{"compound": "Ge3Si3N8", "space_group": "Imm2", "system": "biaxially strained by +1.5% in the (001) plane", "method": "LDA", "largest Ge–ligand distance in the first coordination shell [angstrom]": 1.986, "perpendicular strain ε⊥ along the (001) normal [%]": -1.156}
{"compound": "GeS", "space_group": "R3m", "system": "+2% uniaxial strain along [0001], other dimensions held", "method": "PBEsol", "remark": "doubtful", "largest Ge–ligand distance in the first coordination shell [angstrom]": 2.877}
{"compound": "SnGe9", "space_group": "Imm2", "method": "PBEsol", "largest Ge–ligand distance in the first coordination shell [angstrom]": 2.629}
{"compound": "SnGeSi2O8", "space_group": "Pm", "system": "at 2.5 GPa", "method": "PBE", "largest Ge–ligand distance in the first coordination shell [angstrom]": 1.933, "change in cell volume [%]": -1.097}
{"compound": "Pd2Ni2GeSi3", "space_group": "Pm", "system": "biaxially strained by +1% in the (001) plane", "method": "PBEsol", "largest Ge–ligand distance in the first coordination shell [angstrom]": 2.528, "perpendicular strain ε⊥ along the (001) normal [%]": -1.081}
{"compound": "MnP-type PtGe", "space_group": "Pnma", "system": "biaxially strained by -1.2% in the (001) plane", "method": "PBEsol", "largest Ge–ligand distance in the first coordination shell [angstrom]": 2.651, "perpendicular strain ε⊥ along the (001) normal [%]": 1.398}
{"compound": "Ge5SiN8", "space_group": "Pm", "system": "at 10 GPa", "method": "PBE", "largest Ge–ligand distance in the first coordination shell [angstrom]": 1.868, "change in cell volume [%]": -4.859}
{"compound": "Ni4GeSi3", "space_group": "Pm", "system": "-1% biaxial strain in the (001) plane", "method": "PBEsol", "largest Ge–ligand distance in the first coordination shell [angstrom]": 2.692, "perpendicular strain ε⊥ along the (001) normal [%]": 1.145}